{"formula": "Ag2 Sc1 Zn1", "sg": "No. 225", "xc": "r2SCAN meta-GGA", "atomic volume [Å^3/atom]": 17.4}
{"formula": "Cu2ZnSiSe2Te2", "sg": "Fmm2", "xc": "DFT (PBEsol)", "enthalpy of formation [eV atom⁻¹]": -0.24}
{"formula": "SrAlZn2Ga", "sg": "Imm2", "xc": "DFT (PBEsol)", "bulk elastic modulus [GPa]": 62}
{"formula": "S8 Sc3 Y1", "sg": "No. 1", "xc": "DFT (PBEsol)", "one-third of the trace of the high-frequency dielectric tensor": 8.891, "orientationally averaged refractive index in the long-wavelength limit": 2.982}